| crystal | space group | system | method | result |
|---|---|---|---|---|
| K4InGa3S8 | P1 | - | HSE06 | calculated bandgap 3.62 eV |
| GeO2 | - | (001) film, about 10 Å thick | HISS | calculated minimum direct band gap 5.564 eV |